[LAK on r²SCAN geometries] amorphous InGaZnO4, O vacancy (charge +1; the missing O was bonded to 2 Ga and 2 Zn; nearest metals Ga at 1.6 Å, Zn at 1.9 Å, Zn at 2.4 Å, Ga at 2.4 Å and Zn at 3.5 Å) (remark: not checked against measurements; a learned potential made the glass; this form is never the stable one in HSE06): standard deviation of the complete electron paramagnetic resonance line shape from hyperfine coupling to indium, gallium and hydrogen nuclei = 44.3 mT, residual In, Ga and H hyperfine-induced ESR width without the dominant nucleus (SD of the full spectrum about its centre) = 3.3 mT, unpaired-spin participation ratio relative to the cell size (about 170 atoms) = 0.052